First-principles data

With r2SCAN meta-GGA, we obtain for AlZnCuAs₂ (Pmmm, no. 47) an energy of formation of 0.13 eV/atom.

Calculations on VHoB₃C (Pbam, no. 55) with DFT (PBE) yield an energy of formation of -0.57 eV/atom.

With SevenNet-0 (machine-learned potential), we obtain for Ni₂PtMn (Pmm2, no. 25) an energy of formation of -0.10 eV/atom.

Calculations on HfLi₈O₆ (R3̄, no. 148) with SevenNet-l3i5+D3(BJ) (machine-learned potential) yield an energy of formation of -2.36 eV/atom.

Calculations on FeCo7 (Pmm2) with DFT (PBE) yield an energy of formation of 0.02 eV/atom.

Calculations on Hf₂Si₄C₃Ge₃ (P3m1, no. 156) with LAK (remark: doubtful: it includes the strain energy of another functional's geometry) yield an energy of formation of 0.28 eV/atom.

With PBEsol+SOC, we obtain for ordered Si₀.₅Ge₀.₅ (I4̄m2, no. 119) an energy of formation of 0.23 eV/atom.

With DFT (PBEsol), we obtain for NbSc₂MgO₆ (R32, no. 155) an energy of formation of -2.88 eV/atom.